Computed values

Q: What does r2SCAN give for SiO$_2$ (silicon(IV) oxide) (space group P4$_1$2$_1$2, #92) (α-cristobalite type, uniaxial-stress tension in the [100] direction, remaining stresses relaxed)?
A: The ε$_{trans}$ (⊥ load, ⊥ [010]) at ε$_{axial}$ = +8.8% is 0.7 %, the ε$_{trans}$ (⊥ load, ⊥ [010]) at ε$_{axial}$ = +9.1% is 0.5 %, the ε$_{trans}$ (⊥ load, ⊥ [010]) at ε$_{axial}$ = +9.4% is 0.3 %, the ε$_{trans}$ (⊥ load, ⊥ [010]) at ε$_{axial}$ = +10% is -0.1 %, the ε$_{trans}$ (⊥ load, ⊥ [010]) at ε$_{axial}$ = +12.5% is -2.1 % and the ε$_{trans}$ (⊥ load, ⊥ [010]) at ε$_{axial}$ = +15% is -4.0 %.

Q: What does r2SCAN give for a (111) slab of SrO (strontium monoxide) (space group Fm-3m, #225) (step-cut slab, t = 17.9 Å, 2D cell parameters 7.30 Å, 7.30 Å and 60°, O atom nearest the vacuum on one side) (remark: may depend on the slab's thickness)?
A: The Bader charge is -1.51 e and the minimum O-Sr distance is 2.296 Å.

Q: What does r2SCAN give for F on S's site next to O on S's site in 2H-MoS2 (space group P63/mmc) (2H polytype, at the measured lattice, charge 0, Cs symmetry, atom: the defect's O, with 3 Mo and 1 F as neighbours)?
A: The highest single-atom vibrational wavenumber with all other atoms frozen is 496 cm⁻¹, the ν̃_E (intermediate-stiffness axis, all other atoms fixed) is 489 cm⁻¹ and the Einstein-oscillator wavenumber ν̃_E for one atom vibrating along its axis of smallest force constant in an otherwise rigid lattice is 485 cm⁻¹.

Task: estimate the PBEsol result for the band of the O-H stretch of OH bonded to Ga (one mode per cell) at the reacting site before the step O-GaMe2* + H2O → O-GaMe(OH)* + CH4 (earlier: GaMe3 binds at O-H and loses Me as CH4) on a-InGaZnO$_4$ with 6.9 surface OH sites per nm² (A$_{cell}$ = 1.2 nm²) (remark: such values missed their lab check in r2SCAN+rVV10; one small patch, and a learned potential made the glass; noisy force constants).
Answer: ω$_{harm}$ 3722 cm⁻¹

Task: estimate the LAK on r²SCAN geometries result for Si-substituted α-Ga$_2$O$_3$ (R-3c) ([Si] = 2.6×10²¹ cm⁻³, 6.25% of Ga sites) (periodic dopants in charge state q = 0, undoped lattice parameters from r2SCAN, w/o SOC) (remark: not checked against measurements).
Answer: E$_F$ − E$_{CBM}$ 1.756 eV

Task: estimate the HSE06 ΔSCF on r²SCAN+rVV10 geometries result for a surface Al atom (bonded to 5 O; 3.6 Å below the adsorbate-free surface's top heavy atom) beside intact adsorbed Ti(OiPr)4 on amorphous Al$_2$O$_3$ surface with OH at an areal density of 7.2 nm⁻² (0.45 nm⁻² coverage) (remark: its lab check passed, but had no case like this; one small patch, and a learned potential made the glass; the surface is metastable, as it has a lower form; its calibration, in a metal, may not carry over; a bond of the surface opens).
Answer: BE(Al 2p3/2) relative to E$_{vac}$ of the surface prior to adsorption (single-line experimental calibration) 79.27 eV

Q: What does r²SCAN+rVV10//rev-vdW-DF2 give for the reaction Ru(CH2CHCHCH2)(PhEt)* → Ru(PhEt)* + CH2CHCHCH2* on Ru(0001) precovered with 1.3 PhEt per nm² (1.59 nm² cell, PhEt: ethylbenzene) (remark: the same calculation in rev-vdW-DF2 missed its lab check on clean surfaces' barriers; the barrier may be far too high, as the path may not begin at the reactant's lowest pose; DFT didn't follow the whole path)?
A: The E$_a$,app (from the gas-phase reactant) is -2.57 eV and the ΔΔE_TS (covered − clean, each vs. gas phase) is 0.88 eV.

Q: What does r2SCAN give for Mo migration by the vacancy mechanism in IrAl (space group Pm-3m) (on Al's site, paired with a vacancy of Al) (remark: not checked against measurements; the ideal crystal is unstable in this method; activation energies built on it missed their lab check)?
A: The 3D migration barrier is 3.68 eV and the highest saddle-point energy for solute jumps, relative to the most stable solute–vacancy pair is 3.68 eV.

Task: estimate the harmonic transition-state theory on r²SCAN+rVV10//rev-vdW-DF2 result for SiH$_2$I$_2$* → SiHI$_2$* + H* on Co/Si-terminated CoSi(100) with 2.6 acac per nm² (1.56 nm² cell, acac: acetylacetonate) (remark: the same calculation in rev-vdW-DF2 missed its lab check on clean surfaces' barriers; it may split as it lands; the slab's lower magnetic state isn't used).
Answer: log10(k$_f$/s⁻¹) at 200 °C 11.4, log10(k$_f$/s⁻¹) at 300 °C 11.8 and log10(k$_f$/s⁻¹) at 400 °C 12.0

Q: What does HSE06 on r²SCAN geometries give for an O atom (neighbours Ga at 1.83 Å (which has 4 O), In at 2.14 Å (7 O), In at 2.33 Å (5 O); H at 2.24 Å; 2.24 Å from the defect) at an O vacancy holding one H (charge -1; as H on metal; the missing O was bonded to 2 In and 1 Ga; nearest metals Ga at 1.6 Å, In at 1.9 Å, In at 2.4 Å, In at 3.1 Å and Ga at 3.1 Å) in indium gallium oxide (amorphous, 2 In per 1 Ga) (remark: such values missed their lab check; a learned potential made the glass; metals trap two of the electrons, and in HSE06 such forms are almost never as stable as charge +1)?
A: The ¹⁷O quadrupolar coupling constant C_Q is 3.30 MHz and the η$_Q$ is 0.83.

Task: estimate the B3LYP-D4/C-PCM result for the aqueous cleavage of the Mo-O bond of MoO2(OH)-OMoO2OH (a cluster model of MoO3) by H2PO4⁻ (3 further explicit waters, etchant at 1 mol/L, a path on which the metal first binds the new group) (remark: this method missed its lab check; the metal has fewer neighbors than in many solids, so may react far more easily than its film; the metal may hold too few waters; ωB97M-V's barriers on metals are below measured ones; forms with a further bridge, which can be much lower, were left out).
Answer: increase in Gibbs energy at 25 °C across the pair of points setting the barrier in ωB97M-V 42.2 kJ/mol

Task: estimate the HSE06 result for a complex of carbon substituting for oxygen and strontium substituting for hafnium in HfZrO$_4$ (hafnium zirconate) (space group Pc, #7) (polar orthorhombic phase, Hf and Zr in alternate (001) planes, charge +1, spin 1/2, on the O site with 2 Hf and 2 Zr at a mean 2.19 Å, about C1 symmetry, nucleus: Zr with 6 O at 2.03 to 2.31 Å and 1 C at 2.28 Å, 2.28 Å from the atom with the most spin) (remark: this charge is never the stable one).
Answer: f-orbital spin population in the atom's PAW sphere 0.002 electrons

Q: What does PBE0-D3(BJ)/SMD//B3LYP-D4 give for the aqueous-phase H$_3$PO$_4$ attack that cleaves the Zr–O bond of the Zr-silicate model cluster Zr(OSiH$_3$)$_2$(OH)-OSiH$_3$ (explicit solvation by 3 further H2O, 1 mol dm⁻³ etchant, mechanism in which the metal first coordinates the new ligand) (remark: this method missed its lab check; includes the metal's uptake of water; the metal may hold too few waters; forms with a further bridge, which can be much lower, were left out)?
A: The G(reactant complex) − G(separated reactants) at 25 °C is -41.4 kJ/mol, the first transition-state free energy referenced to the reactants at infinite separation (zirconium–oxygen bond formation, 25 °C) is -0.4 kJ/mol, the Gibbs energy change at 25 °C from the separated reactants to the first intermediate (bond uncleaved, metal bearing a new group other than water) is -62.7 kJ/mol, the Gibbs free energy of the second intermediate (bond intact, new non-water ligand on the metal) relative to the separated reactants at 25 °C is -37.5 kJ/mol, the G$_{rel}$ of the 3rd TS (Zr-O bond-breaking step, T = 25 °C, zero at isolated reactants) is -3.4 kJ/mol and the Gibbs free energy of the product complex relative to the separated reactants at 25 °C is -34.5 kJ/mol.

Q: What does r²SCAN on HSE06 geometries give for vanadium (V, which isn't a vacancy) on Si's site in Si2N2O (space group Cmc21) (charge -2, spin 3/2, about C1 symmetry, nucleus: Si with 1 O at 1.64 Å and 3 N at 1.65 to 1.75 Å, 3.06 Å from the atom with the most spin)?
A: The spin-up minus spin-down electron count in the atom's Voronoi cell is 0.009 electrons.

Q: What does harmonic transition-state theory on RPBE//rev-vdW-DF2 give for the reaction CH2CN* → CHCN* + H* on Hf/N-terminated HfN(100)?
A: The log10(k$_f$/s⁻¹) at 200 °C is -0.2, the log10(k$_f$/s⁻¹) at 300 °C is 2.1, the log10(k$_f$/s⁻¹) at 400 °C is 3.7 and the log10 of the backward rate constant in site⁻¹ s⁻¹ at 300 °C and unit coverages is 1.3.

Q: What does r2SCAN give for Mg on Si's site next to Sc on Si's site in 4H-SiC (space group P63mc) (4H polytype, charge -1, Cs symmetry, local vibrational mode: the highest of 3, mostly of atoms other than the defect's Mg, in a phonon gap) (remark: its lab check passed, but had no case like this; the ground state's spin is unsure)?
A: The harmonic vibrational wavenumber is 710 cm⁻¹ and the harmonic frequency with ²⁶Mg replacing ²⁴Mg at the defect's Mg site is 709 cm⁻¹.

Task: estimate the r²SCAN ΔSCF on r²SCAN+rVV10 geometries result for an N atom (bonded to N, and to 2 Ta of the surface) of intact adsorbed N2 on bare cubic TaN(100), distorted (coverage 0.65 per nm²) (remark: its lab check passed, but had no case like this; the thin slab distorts; the surface is metastable, as it has a lower form; the slab is probably too thin, so it may be 0.4 eV off).
Answer: BE(N 1s) relative to the Fermi edge with single-line experimental calibration 398.79 eV, ΔE$_B$(N 1s) relative to the substrate line 0.37 eV, initial-state part of BE(N 1s) − BE(substrate N 1s) 0.69 eV and final-state contribution to the N 1s core-level shift relative to the substrate peak -0.32 eV

Q: What does rev-vdW-DF2//r²SCAN+rVV10 give for the removal of one surface atom as LaCl3(g) on clean hexagonal La$_2$O$_3$(0001) surface after substitution of 5.8 O nm⁻² by 2 Cl each (A = 1.20 nm² per surface cell) (remark: not checked against measurements; a rebuilt layer, which a real surface needn't reach; an upper bound)?
A: The removal energy at the easiest site found, with any ligands taken from the surface is 5.83 eV.

Q: What does r2SCAN give for B on Ga's site next to a vacancy of Ga in zinc-blende GaAs (space group F-43m) (charge -1, Cs symmetry, local vibrational mode: the highest of 3, mainly a stretch of As-B)?
A: The ¹¹B→¹⁰B isotope shift of the harmonic frequency for the defect's B atom is 22.7 cm⁻¹.

Q: What does r²SCAN with HSE06 band edges give for an interstitial silicon atom in indium aluminum phosphide InAl$_3$P$_4$ (space group P-43m, #215) (alloy with ordered site occupancies) (remark: a lower state may be missing; the guest may have taken a host atom's site; such peaks were too low in GaN)?
A: The photoluminescence peak energy for radiative recombination of a conduction-band electron with the defect in charge state +1 is 0.87 eV.

Q: What does DD-PBE0 on r²SCAN geometries give for an interstitial Rh impurity in a-Si:H with hydrogen concentration of 10 at.% (charge +1, Fermi level at the gap centre, ⟨lowest-energy site⟩ averaged over the simulation cells) (remark: not checked against measurements; a learned potential made the glass; the glass settled further in some cells)?
A: The solution energy referenced to the isolated Rh atom is -6.67 eV.

Task: estimate the RPBE ΔSCF on r²SCAN+rVV10 geometries result for an N atom (in C2H6NSi; bonded to 2 C and Si) of reacted SiH3(NMe2) (split into C2H6NSi (on Mo) and 3 × H (on Mo)) on adsorbate-free Mo (110) facet (0.89 nm⁻² coverage) (remark: not checked against measurements; other products may be lower).
Answer: core-level N 1s binding-energy shift (relative to N bonded to 2 C and Si in gaseous SiH3(NMe2), after adding the adsorbate-free surface's work function) -1.49 eV

Task: estimate the HSE06 on r²SCAN+rVV10 geometries result for 2H-WS2 (P63/mmc) with Cl on 6.25% of the S sites (2.3×10²¹ cm⁻³) (bulk layered crystal, periodic array of neutral dopants, at the undoped r2SCAN+rVV10 lattice, site symmetry 3m, no spin-orbit coupling) (remark: not checked against measurements; another form is close in energy, and other methods may prefer it).
Answer: Fermi energy referenced to the CBM (RBA, dopant-free host, same electron density) 0.273 eV and g(E$_F$) of the undoped host in the rigid-band model at equal electron concentration 1.5e+22 per eV per cm³

Q: What does rev-vdW-DF2 give for the band of the antisymmetric Hf-N stretch of N bonded to two C and Hf (mixed with the rock of CH3 bonded to C; rock of CH3 bonded to N; one mode per cell) at the reacting site after the step N-H* + Hf(NEtMe)4 → N-Hf(NEtMe)3* + HNEtMe on Si(100)-(2×1) with 0.5 ML NH$_2$ and 0.5 ML H (one of each on every dimer, NH$_2$ all on one side of the row) (A$_{cell}$ = 1.2 nm²) (remark: the product may have lower forms)?
A: The ω$_{harm}$ is 552 cm⁻¹.